Calculated properties

We ran PBE on a freestanding sheet of HfSSe and found that its EA is 4.98 eV.
We ran PBE on a freestanding sheet of PtZrTiS6 (isotropic in-plane strain of +3%) and found that its EA is 5.33 eV.
When a freestanding sheet of MoS2 is calculated with SCAN, the EA is 4.41 eV.
When a freestanding sheet of Mo2SSe3 (uniaxial Δa/a0 = +1%, with a the shortest lattice vector) is calculated with PBE (remark: doubtful), the EA is 3.88 eV.